{"formula": "ZrHg2Sb", "sg": "I-4m2, tetragonal", "xc": "HSE06", "N(E) within ~0.2 eV of EF [states/eV per atom]": 0.389, "Fermi-surface average of vF [10⁵ m/s]": 5.700}
{"formula": "ordered InTe0.5Se0.5", "sg": "P3m1, trigonal", "case": "17% unlike-species pairs, P3m1 ordering", "xc": "PET-MAD-S 1.6+D3(BJ) (machine-learned potential)", "formation energy [eV per atom]": -0.55}
{"formula": "PbCa2CuSi2O8", "sg": "P-3m1, trigonal", "xc": "PBEsol", "magnetic moment [μB per atom]": 0.07}
{"formula": "ordered Hf0.75Zr0.25O2", "sg": "I-42m, tetragonal", "case": "+2% equibiaxial strain in (001)", "xc": "LDA", "remark": "doubtful", "directionally averaged hole effective mass (harmonic mean) [m_e]": 1.386}
{"formula": "Ca2Cu2ZnO2S2", "sg": "I4/mmm, tetragonal", "case": "-3% equibiaxial strain in (100)", "xc": "SCAN", "calculated min. direct gap [eV]": 1.750}
{"formula": "CuWO3F2", "sg": "P21/m", "xc": "PBEsol", "maximum atom-resolved spin moment [μ_B]": 0.680}
{"formula": "Cs2AlGaC4O12", "sg": "P-1, triclinic", "xc": "r2SCAN", "calculated min. direct gap [eV]": 4.828}
{"formula": "carbon tetraiodide", "sg": "I-42m, tetragonal", "case": "uniaxial [110] strain of -1.6%", "xc": "rev-vdW-DF2", "volume [Å3/atom]": 35.5}
{"formula": "Au2CdGeSe4", "sg": "Amm2, orthorhombic", "xc": "MACE-MPA-0 (machine-learned potential)", "formation energy [eV per atom]": -0.17}
{"formula": "Al3Y3AgCuCd", "sg": "P-6, hexagonal", "xc": "PET-MAD-S 1.6 (machine-learned potential)", "remark": "without LO-TO splitting", "highest phonon wavenumber at q = 0 (without LO–TO splitting) [cm⁻¹]": 287}
{"formula": "Sr3Y2MoO9", "sg": "P-3m1", "case": "on the lattice of Ba3Y2MoO9", "xc": "PBEsol", "electron band mass [m_e]": 0.80}
{"formula": "Hf2FeN", "sg": "R3m", "xc": "HSE06", "magnetic moment [μB per atom]": 0.36}
{"formula": "CuAu-ordered GaP0.5As0.5", "xc": "PBEsol+D3(BJ)", "lowest zone-center optical phonon frequency (negative if imaginary) [cm⁻¹]": 79.02}
{"formula": "Fe2Co2Ni3", "sg": "Cmmm, orthorhombic", "xc": "BEEF-vdW", "remark": "doubtful: it includes the strain energy of another functional's geometry", "formation energy [eV per atom]": 0.01}
{"formula": "CaCoGe", "sg": "P4/nmm, tetragonal", "case": "at p = 3 GPa", "xc": "WC", "N(E) within ~0.2 eV of EF [states/eV per atom]": 0.733}
{"formula": "TiCoSn", "sg": "P-62m", "xc": "PET-OMat-S (machine-learned potential)", "formation energy [eV per atom]": -0.33}
{"formula": "Ti3PtS8", "sg": "R-3m", "case": "at 3 GPa", "xc": "r2SCAN+D3(BJ)", "lattice parameter along the a axis [Å]": 6.706, "c lattice constant [Å]": 16.94, "calculated density [g/cm3]": 4.493, "avg. NN distance rNN [Å]": 2.394, "minimum first-shell distance around Pt [Å]": 2.395, "longest Pt bond length in the first coordination shell [Å]": 2.395}
{"formula": "MnFePtNi5", "sg": "Amm2, orthorhombic", "case": "uniaxial [100] strain of +3%", "xc": "r2SCAN", "calculated band gap Eg [eV]": 0.00}
{"formula": "VW3N5", "sg": "Cm, monoclinic", "xc": "MACE-MPA-0 (machine-learned potential)", "remark": "doubtful: it relaxed to a cell whose proportions differ from the given one's by over 8%; without LO-TO splitting", "highest phonon wavenumber at q = 0 (without LO–TO splitting) [cm⁻¹]": 526}
{"formula": "Ba3Be3As2PH3", "sg": "R3, rhombohedral", "xc": "PBEsol", "volume [Å3/atom]": 17.6}
{"formula": "Ag2CdGeS3Se", "sg": "Cm", "xc": "PBEsol", "lowest zone-center optical phonon frequency (negative if imaginary) [cm⁻¹]": 31.49}
{"formula": "Hf2ZrO", "sg": "Cc, monoclinic", "case": "-0.5% equibiaxial strain in (001)", "xc": "HISS", "volume [Å3/atom]": 17.3}
{"formula": "ZrNbV2Ge2", "sg": "P4mm, tetragonal", "xc": "RPA@PBEsol", "remark": "doubtful: it includes the strain energy of another functional's geometry", "formation energy [eV per atom]": -0.65}
{"formula": "Cs2NaZnF6", "sg": "Fm-3m, cubic", "xc": "HSE03+SOC", "remark": "doubtful: the average over energy may be far from the value at the Fermi level itself, and can even change the other way", "N(E) within ~0.2 eV of EF [states/eV per atom]": 0.873}